Calculated properties

Q: What does r²SCAN+rVV10 shifted to the HSE06 gap give for C16H11NOS in Cc, monoclinic?
A: The n_∞ is 1.94, the optical dielectric constant is 3.76, the refractive index at 589 nm is 2.04, the birefringence in the long-wavelength limit is 0.438, the birefringence at 589 nm is 0.541 and the Abbe's number is 11.

Task: estimate the r²SCAN shifted to the HSE06 gap with spin–orbit coupling result for BaAgNpO5 in C2/c, monoclinic.
Answer: n_∞ 2.15, optical dielectric constant 4.63, refractive index at 589 nm 2.37, birefringence in the long-wavelength limit 0.079, birefringence at 589 nm 0.183 and direct absorption edge (α = 1 μm⁻¹) 2.27 eV

Q: What does r²SCAN+rVV10 shifted to the HSE06 gap give for C17H12N2O in P-1, triclinic?
A: The n_∞ is 1.89, the optical dielectric constant is 3.57, the refractive index at 589 nm is 2.05, the birefringence in the long-wavelength limit is 0.564, the birefringence at 589 nm is 0.865 and the direct absorption edge (α = 1 μm⁻¹) is 2.65 eV.

Q: What does r²SCAN shifted to the HSE06 gap with spin–orbit coupling give for Cs2PoCl6 in Fm-3m, cubic?
A: The n_∞ is 1.97, the optical dielectric constant is 3.90, the refractive index at 589 nm is 2.09, the Abbe's number is 9.1, the direct absorption edge (α = 1 μm⁻¹) is 3.33 eV and the calculated excess of the optical onset over the energy gap is 0.35 eV.
Experimentally, Cs2PoCl6 (Fm-3m) has a refractive index of 1.86 (cubic, at 589 nm).

Task: estimate the r²SCAN+U shifted to the HSE06 gap result for Bi5V2O12 in C2, monoclinic.
Answer: n_∞ 2.54, optical dielectric constant 6.43, refractive index at 589 nm 2.73, birefringence in the long-wavelength limit 0.211, birefringence at 589 nm 0.260 and direct absorption edge (α = 1 μm⁻¹) 2.59 eV

Task: estimate the r²SCAN shifted to the HSE06 gap result for RaMg2(AsO4)2 in R-3, rhombohedral.
Answer: n_∞ 1.72, optical dielectric constant 2.95, refractive index at 589 nm 1.74, birefringence in the long-wavelength limit 0.009, birefringence at 589 nm 0.009 and Abbe's number 59

Q: What does r²SCAN+rVV10 shifted to the HSE06 gap give for GaCrSe3 in P2_1/m, monoclinic?
A: The n_∞ is 2.90, the optical dielectric constant is 8.40, the refractive index at 589 nm is 3.51, the birefringence in the long-wavelength limit is 0.259, the birefringence at 589 nm is 0.359 and the direct absorption edge (α = 1 μm⁻¹) is 1.86 eV.

Task: estimate the r²SCAN shifted to the HSE06 gap result for LuBiO3 in R-3, rhombohedral.
Answer: n_∞ 2.23, optical dielectric constant 4.99, refractive index at 589 nm 2.31, birefringence in the long-wavelength limit 0.024, birefringence at 589 nm 0.023 and Abbe's number 23

Q: What does r²SCAN+rVV10 shifted to the HSE06 gap give for PtSn3S8 in R-3m, rhombohedral?
A: The n_∞ is 2.74, the optical dielectric constant is 7.52, the refractive index at 589 nm is 3.01, the birefringence in the long-wavelength limit is 0.254, the birefringence at 589 nm is 0.351 and the direct absorption edge (α = 1 μm⁻¹) is 2.38 eV.

Q: What does r²SCAN+rVV10 shifted to the HSE06 gap give for C22H20CdN6O10 in P-1, triclinic?
A: The n_∞ is 1.83, the optical dielectric constant is 3.34, the refractive index at 589 nm is 1.91, the birefringence in the long-wavelength limit is 0.563, the birefringence at 589 nm is 0.695 and the Abbe's number is 11.

Q: What does r²SCAN shifted to the HSE06 gap give for Rb2TbNpO6 in Fm-3m, cubic (remark: 4f levels left out)?
A: The n_∞ is 2.04, the optical dielectric constant is 4.17, the refractive index at 589 nm is 2.12, the Abbe's number is 17, the direct absorption edge (α = 1 μm⁻¹) is 3.89 eV and the calculated excess of the optical onset over the energy gap is 0.82 eV.

Task: estimate the r²SCAN shifted to the HSE06 gap with spin–orbit coupling result for Rb4BaU3O12 in Im-3m, cubic.
Answer: n_∞ 1.95, optical dielectric constant 3.80, refractive index at 589 nm 2.00, Abbe's number 22, direct absorption edge (α = 1 μm⁻¹) 3.55 eV and calculated excess of the optical onset over the energy gap 0.27 eV

Task: estimate the r²SCAN+U shifted to the HSE06 gap result for LuNiF6 in C2/m, monoclinic.
Answer: n_∞ 1.60, optical dielectric constant 2.54, refractive index at 589 nm 1.65, birefringence in the long-wavelength limit 0.058, birefringence at 589 nm 0.055 and Abbe's number 11

Task: estimate the r²SCAN shifted to the HSE06 gap result for BaMoTeO5F2 in P2_1/c, monoclinic.
Answer: n_∞ 1.99, optical dielectric constant 3.97, refractive index at 589 nm 2.06, birefringence in the long-wavelength limit 0.124, birefringence at 589 nm 0.157 and Abbe's number 21

Q: What does r²SCAN shifted to the HSE06 gap give for monazite-type BiPO4 in P21/c?
A: The n_∞ is 2.00, the optical dielectric constant is 3.98, the refractive index at 589 nm is 2.03, the birefringence in the long-wavelength limit is 0.045, the birefringence at 589 nm is 0.047 and the Abbe's number is 37.

Task: estimate the r²SCAN+rVV10 shifted to the HSE06 gap result for Bi4GeSe7 in P-3m1, trigonal.
Answer: n_∞ 4.27, optical dielectric constant 18.3, refractive index at 589 nm 5.88, birefringence in the long-wavelength limit 0.199, birefringence at 589 nm 1.087 and direct absorption edge (α = 1 μm⁻¹) 1.28 eV

Q: What does r²SCAN+U shifted to the HSE06 gap give for Fe2PaTiO6 in P1, triclinic?
A: The n_∞ is 2.18, the optical dielectric constant is 4.73, the refractive index at 589 nm is 2.31, the birefringence in the long-wavelength limit is 0.079, the birefringence at 589 nm is 0.153 and the direct absorption edge (α = 1 μm⁻¹) is 2.22 eV.

Task: estimate the r²SCAN shifted to the HSE06 gap result for Ba2Ca2OSe2F2 in I4/mmm, tetragonal.
Answer: n_∞ 1.99, optical dielectric constant 3.95, refractive index at 589 nm 2.05, birefringence in the long-wavelength limit 0.040, birefringence at 589 nm 0.045 and Abbe's number 23

Task: estimate the r²SCAN shifted to the HSE06 gap result for RbRh(SO4)2 in C2/m, monoclinic.
Answer: n_∞ 1.75, optical dielectric constant 3.05, refractive index at 589 nm 1.78, birefringence in the long-wavelength limit 0.035, birefringence at 589 nm 0.045 and Abbe's number 30

Task: estimate the r²SCAN+rVV10 shifted to the HSE06 gap result for Cs4Ho3ErSe8 in R-3m, rhombohedral.
Answer: n_∞ 2.29, optical dielectric constant 5.24, refractive index at 589 nm 2.43, birefringence in the long-wavelength limit 0.065, birefringence at 589 nm 0.092 and direct absorption edge (α = 1 μm⁻¹) 3.31 eV

Q: What does r²SCAN+rVV10 shifted to the HSE06 gap give for AuAsTe in Pca2_1, orthorhombic?
A: The n_∞ is 4.34, the optical dielectric constant is 18.9, the refractive index at 589 nm is 4.76, the birefringence in the long-wavelength limit is 1.184, the birefringence at 589 nm is 1.786 and the direct absorption edge (α = 1 μm⁻¹) is 1.00 eV.

Q: What does r²SCAN+rVV10 shifted to the HSE06 gap give for BaCuCmTe3 in Cmcm?
A: The n_∞ is 2.88, the optical dielectric constant is 8.31, the refractive index at 589 nm is 3.32, the birefringence in the long-wavelength limit is 0.125, the birefringence at 589 nm is 0.279 and the direct absorption edge (α = 1 μm⁻¹) is 1.62 eV.

Task: estimate the r²SCAN shifted to the HSE06 gap result for CaCuTi(PO4)3 in R3c, rhombohedral.
Answer: n_∞ 2.02, optical dielectric constant 4.08, refractive index at 589 nm 2.41, birefringence in the long-wavelength limit 0.031, birefringence at 589 nm 0.060 and direct absorption edge (α = 1 μm⁻¹) 2.36 eV

Q: What does r²SCAN+rVV10 shifted to the HSE06 gap give for SrZrSe3 in Pnma?
A: The n_∞ is 2.90, the optical dielectric constant is 8.42, the refractive index at 589 nm is 3.47, the birefringence in the long-wavelength limit is 0.220, the birefringence at 589 nm is 0.667 and the direct absorption edge (α = 1 μm⁻¹) is 1.54 eV.

Task: estimate the r²SCAN+rVV10 shifted to the HSE06 gap result for FrAuS in Cmcm.
Answer: n_∞ 2.15, optical dielectric constant 4.64, refractive index at 589 nm 2.26, birefringence in the long-wavelength limit 0.335, birefringence at 589 nm 0.405 and Abbe's number 14

Q: What does r²SCAN+U+rVV10 shifted to the HSE06 gap give for CdMnBr4 in R-3m, rhombohedral?
A: The n_∞ is 1.97, the optical dielectric constant is 3.88, the refractive index at 589 nm is 2.02, the birefringence in the long-wavelength limit is 0.034, the birefringence at 589 nm is 0.037 and the Abbe's number is 28.

Q: What does r²SCAN shifted to the HSE06 gap give for NaSr2AcF8 in Pmmm, orthorhombic?
A: The n_∞ is 1.46, the optical dielectric constant is 2.14, the refractive index at 589 nm is 1.47, the birefringence in the long-wavelength limit is 0.010, the birefringence at 589 nm is 0.010 and the Abbe's number is 99.

Q: What does r²SCAN shifted to the HSE06 gap give for LiPuO4 in P2_1/c, monoclinic?
A: The n_∞ is 2.18, the optical dielectric constant is 4.74, the refractive index at 589 nm is 2.28, the birefringence in the long-wavelength limit is 0.251, the birefringence at 589 nm is 0.301 and the Abbe's number is 13.

Q: What does r²SCAN+U+rVV10 shifted to the HSE06 gap give for Ag2CoBr4 in I-42m?
A: The n_∞ is 2.03, the optical dielectric constant is 4.12, the refractive index at 589 nm is 2.10, the birefringence in the long-wavelength limit is 0.107, the birefringence at 589 nm is 0.126 and the Abbe's number is 18.

Q: What does r²SCAN shifted to the HSE06 gap give for CuZnSi2O6 in C2/c, monoclinic?
A: The n_∞ is 1.69, the optical dielectric constant is 2.86, the refractive index at 589 nm is 1.71, the birefringence in the long-wavelength limit is 0.067, the birefringence at 589 nm is 0.070 and the Abbe's number is 49.

Q: What does r²SCAN+rVV10 shifted to the HSE06 gap give for Rb5NaO2Se in P4/mmm?
A: The n_∞ is 1.77, the optical dielectric constant is 3.15, the refractive index at 589 nm is 1.99, the birefringence in the long-wavelength limit is 0.000, the birefringence at 589 nm is 0.141 and the direct absorption edge (α = 1 μm⁻¹) is 1.80 eV.

Q: What does r²SCAN shifted to the HSE06 gap give for LuRhF7 in P2_1, monoclinic?
A: The n_∞ is 1.76, the optical dielectric constant is 3.08, the refractive index at 589 nm is 2.00, the birefringence in the long-wavelength limit is 0.116, the birefringence at 589 nm is 0.245 and the direct absorption edge (α = 1 μm⁻¹) is 2.32 eV.